Calculated properties

[r²SCAN+rVV10] Ta(NtBu)(NEt2)3 adsorbed on bare Ru(0001), coverage 0.63 per nm², intact: net Bader charge of the adsorbate = -0.28 e, work function change upon adsorption = -1.81 eV
[rev-vdW-DF2] C2H5 adsorbed on Si-terminated ZrSi2(021) (axes c < a < b): net Bader charge of the adsorbate = -0.66 e, work function shift on adsorption at 1 adsorbate per 0.92 nm² = -0.44 eV, harmonic ν_max of the adsorbate = 3002 cm^-1
[r²SCAN+rVV10] acetic acid adsorbed on GaN(0001), with NH2 on three in four of the top Ga atoms and NH3 on the rest, coverage 0.95 per nm², intact (remark: the slab has an unscreened polarization field; at best metastable, as a reacted form is lower in r2SCAN+rVV10): net Bader charge of the adsorbate = -0.08 e, vacuum energy level shift on adsorption = -0.06 eV
[r²SCAN+rVV10] Zr(NMe2)4 adsorbed on hydroxylated rutile SnO2(110), with 4.7 terminal OH and 4.7 bridging OH per nm², coverage 0.78 per nm², intact (remark: the gap nearly closes, so it's sensitive to the cell and method; at best metastable, as a reacted form is lower in r2SCAN+rVV10): net Bader charge of the adsorbate = 0.68 e, vacuum energy level shift on adsorption = -1.84 eV, absolute net spin population of the adsorbate from Hirshfeld analysis = 0.75 μ_B